DFT results

Q: What does r2SCAN+rVV10 give for calcium magnesium bismuth iodide (CaMgBiI) in P-3m1, No. 164?
A: The bulk modulus B_0 is 23 GPa.

Task: estimate the r2SCAN+U result for tetragonal Ba2YCu3O6.
Answer: total magnetic moment per atom 0.0 μB per atom

Q: What does r2SCAN+rVV10 give for the (120) surface of Mg5InAl9Te20 in I-4?
A: The surface energy is 0.6 J/m2.

In experiments on TlMnF3 (Pm-3m), the density is 6.79 g/cm³ (cubic perovskite).
Task: estimate the r2SCAN+U result for cubic perovskite TlMnF3.
Answer: crystallographic density D_x 6.88 g cm⁻³ and decomposition energy (negative if stable) -25 meV per atom

Task: estimate the r²SCAN result for Y3SiN4F in I4/mcm, No. 140.
Answer: volume 12 Å3/atom

Task: estimate the r²SCAN result for La2O(O2)2 in C2/c, No. 15.
Answer: crystallographic density D_x 5.95 g cm⁻³ and cohesive energy E_c 5.74 eV/atom

Q: What does a hydrogen-like model (on r2SCAN's band mass) give for a Fe dopant on a Co site in half-Heusler TiCoSb in F-43m, No. 216 (remark: a hydrogen-like estimate)?
A: The acceptor ionization energy ΔE_A from the valence band edge is 0.03 eV and the ionization energy of the deepest defect level, measured from the nearer band edge is 0.03 eV.

Q: What does the study of a defect (r2SCAN, along one configuration coordinate) give for a Ni dopant on a Cu site in NaCuZnSiS4 in I-4, No. 82?
A: The room-temperature linewidth of the acceptor emission band is 0.31 eV and the defect Huang-Rhys factor S is 8.1.

Task: estimate the r²SCAN result for nickel aluminum oxide (Ni3Al9O16) in P1, No. 1.
Answer: volume 9 Å3/atom

Task: estimate the r2SCAN+rVV10 result for Cs2SnWN4 in I-4.
Answer: ΔH_f -0.5 eV/atom

Q: What does r²SCAN give for the (130) face of Nd2HfBO2N3 in Pnma, No. 62?
A: The surface energy is 1.1 J/m2.

Task: estimate the r²SCAN result for the (001) face of Pd-Au-In compound PdAu6In in I4/mmm, No. 139.
Answer: surface energy 1.0 J/m2

Task: estimate the r²SCAN result for NaLaHf2O6 in Pmn21.
Answer: ΔH_f -3.5 eV/atom

Q: What does r²SCAN give for scandium gallium aluminum oxide (ScGa2AlO6) in Pna21, No. 33?
A: The ΔH_f is -2.8 eV/atom.

Task: estimate the r²SCAN result for the Ni-Al-Bi compound Ni10Al7Bi in I4/mmm, No. 139.
Answer: total magnetic moment per atom 0.0 μB per atom

Task: estimate the r²SCAN result for RuOs3 in P-6m2.
Answer: crystallographic density D_x 20.08 g cm⁻³, decomposition energy (negative if stable) 8 meV per atom, cohesive energy E_c 7.60 eV/atom and DOS(E_F) 0.63 per eV per atom

Q: What does r²SCAN give for the (130) face of Zn2I3F in Cmc21, No. 36?
A: The surface energy is 0.1 J/m2.

Q: What does r²SCAN give for Ni6GaGe2Sb in P21/c, No. 14?
A: The total magnetic moment per atom is 0.0 μB per atom.

Q: What does r²SCAN give for the (100) surface of Rb4Ta5W10N20 in Amm2?
A: The E_vac − E_F is 2.0 eV.

Task: estimate the r2SCAN+rVV10 result for strontium antimonide (Sr2Sb) in I4/mmm, No. 139.
Answer: total magnetic moment per atom 0.0 μB per atom

Task: estimate the the study of adsorption in HSE06+D4 (starting from r2SCAN's structures) result for the (0001) face of scandium hafnium tin boride (ScHf8Sn3B12) in P-3m1, No. 164.
Answer: ΔE_ads(CO) at the HSE06-D4 level -0.92 eV

Task: estimate the r²SCAN result for Ta29AsN50 in Amm2.
Answer: volume 13 Å3/atom

Task: estimate the r2SCAN+rVV10 result for CsAgHfSe2S in P21/m, No. 11.
Answer: modulus of elasticity in shear 18 GPa and Young modulus 47 GPa

Task: estimate the r2SCAN+rVV10 result for KAgTe in P63/mmc.
Answer: ΔH_f -0.7 eV/atom